calcium copper boride (CaCu3B2) (P6/mmm, hexagonal) | SevenNet-l3i5 (machine-learned potential) | C44: 62.68 GPa | Poisson's ratio from the Hill-averaged bulk and shear moduli: 0.339 | isotropic aggregate VP: 6.365 km/s | polycrystalline shear wave velocity: 3.139 km/s | ΘD (elastic): 459.6 K
HfZr2S3Se3 (P3m1) | rVV10 (remark: without LO-TO splitting) | highest Γ-point phonon frequency: 310 cm⁻¹
lanthanum hafnium germanide (LaHfGe) (P4/nmm, tetragonal) | r2SCAN+SOC | volume per atom: 25.2 A^3/atom
zinc cadmium telluride (Zn2CdTe3) (Cmc21, orthorhombic) | PBEsol | CBM effective mass: 0.08 m₀
zirconium titanium platinum silicide (ZrTiPt2Si2) (P-4m2, tetragonal), -4.5% biaxial strain in the (001) plane | PBEsol | volume per atom: 17.0 A^3/atom
strontium zinc chloride (SrZnCl4) (I41/a, tetragonal) | DSH | calculated band gap Eg: 7.76 eV
rubidium sodium lithium sulfide (Rb2NaLiS2) (P-4m2, tetragonal) | DD-r2SCANH | calculated band gap Eg: 4.89 eV
La-Au-Sn compound LaAu2Sn2 (I4/mmm, tetragonal) | PBEsol | E_form: -0.60 eV/atom